fluorinated wurtzite ZnO(0001), with 5.6 bridging F per nm², recoil ejection of Zn from the surface, kick along the outward normal to the Zn atom, which has 3 Zn-O and 2 Zn-F bonds to the surface and lies 1.10 Å below the highest atom, 1.08 nm² cell at 0 K by r²SCAN (remark: not checked against measurements) → frozen-geometry removal energy E_rem of neutral Zn 8.28 eV
bare NiAl(110), C atom (bonded to H and 2 C; one of 4 alike) of intact adsorbed benzotriazole, coverage 1.08 per nm² by RPBE ΔSCF on r2SCAN+rVV10 geometries (remark: not checked against measurements) → core-level C 1s binding-energy shift (relative to C bonded to H and 2 C in gaseous benzotriazole, a mean over 4 such atoms, after adding the adsorbate-free surface's work function) -1.42 eV
amorphous InGaZnO4 with 6.9 OH per nm², band of the Si-H stretch of SiH2 bonded to two O (the lower in wavenumber of 2 such; one mode per cell) at the reacting site after the step O-H* + O-SiH2(NEt2)* → (O)2SiH2* + HNEt2 (earlier: SiH2(NEt2)2 binds at O-H and loses NEt2 as HNEt2), 1.2 nm² cell by GGA-PBEsol (remark: one small patch, and a learned potential made the glass; the product may have lower forms) → average length of the stretching bonds 1.515 angstrom
Si, Cu(i), charge 0, spin 1/2, about Td symmetry, nucleus: Si with 4 Si at 2.36 to 2.39 Å and 1 Cu at 2.71 Å, 2.71 Å from the atom with the most spin, mean of 6 alike by PBEsol on HSE06 geometries (remark: probably depends on the cell's size; the isotropic part lacks core polarization) → isotropic ²⁹Si hyperfine parameter A_iso -21.0 MHz, A_dip(²⁹Si) (A∥ = A_iso + 2A_dip) -0.07 MHz
HfO4Zr [Pc, No. 7], Al(Zr), polar orthorhombic polymorph, Hf/Zr ordered in alternate (001) layers, net charge -1, local symmetry C1 by RPBE at r2SCAN's lattice → average Al–O bond length (3 bonds of the defect Al, 96-site supercell, single k-point) 1.939 angstrom
BN [P63/mmc], layered hexagonal structure, in tension along [2-1-10], other stresses relaxed by HSE06 on r2SCAN+rVV10 geometries (remark: past the first instability in r2SCAN+rVV10; on a coarse k-mesh that may miss the band edges) → bandgap at the maximum stress of the r2SCAN+rVV10 stress–strain curve 2.29 eV
Si2H6* + Cl* → SiH3SiH2* + HCl* on Ti5Si3(0001) (Si/Ti termination) by harmonic transition-state theory on rev-vdW-DF2 (remark: this method missed its lab check on barriers; the program warned about an electronic state; a much lower path may exist) → log10 of the forward rate coefficient in s⁻¹ per surface site at 200 °C, for unit coverages of the reactants -20.2, log10 of the forward rate coefficient in s⁻¹ per surface site at 300 °C, for unit coverages of the reactants -14.3, log10 of the forward rate coefficient in s⁻¹ per surface site at 400 °C, for unit coverages of the reactants -10.1, base-10 logarithm of the per-site reverse rate constant in s⁻¹ at 300 °C and unit coverages 5.0
beta-Ga2O3, Fe(Ga)-C(O) pair, most stable configuration of each charge state by r²SCAN (remark: the supercell may bias an open shell's anisotropy; not checked against measurements) → sensitivity of the defect formation energy to biaxial tensile strain in the (001) plane, charge state -1, electron chemical potential at the VBM -167 meV/%, strain derivative of the defect formation energy under uniaxial tension along [100], charge state -1, Fermi level at the VBM -43 meV/%
AsB [F-43m, No. 216], Li_i at the 90° B-core Shockley partial, Burgers vector 1/6⟨112⟩, line along ⟨110⟩, glide plane (111), core structure: glide set, with the double-period reconstruction, one defect per 13.5 Å of line by r²SCAN (remark: this method missed its lab check in Si; the clean dislocation would itself be charged; includes the potential of a charged line, which depends on the cell) → E_b to the dislocation (q = +1, E_b > 0 attractive) 1.02 eV
single Fe atom on freestanding monolayer 1H-WSe2 with an O_Se substitutional defect in the upper face, where the adatom comes to rest from above, 2D periodic sheet model with 81 atoms by HSE06+rVV10 on r2SCAN+rVV10 geometries → highest occupied level relative to vacuum on the atom side -4.22 eV, LUMO energy referenced to vacuum at the atom-bearing face -3.57 eV
bare Ge(100), with buckled dimers (p(2×2)), band of the Ge-N stretch of N bonded to two C and Ge (one mode per cell) at the reacting site after the step Hf(NMe2)4 → Hf(NMe2)3* + NMe2*, 1.3 nm² cell by GGA-PBEsol (remark: not checked against measurements; another conformer than in r2SCAN+rVV10; the product may have lower forms; rough, from few k-points) → infrared intensity per cell, sum of the two in-plane polarizations 7.6 km/mol
single S atom interacting with a perfect free-standing monolayer of 1H-WSe2 by rev-vdW-DF2 on r2SCAN+rVV10 geometries (remark: barely checked against measurements; a lower state that displaces an atom of the sheet isn't counted) → adsorption energy at the most favorable site (isolated-atom reference, positive if exothermic) 1.79 eV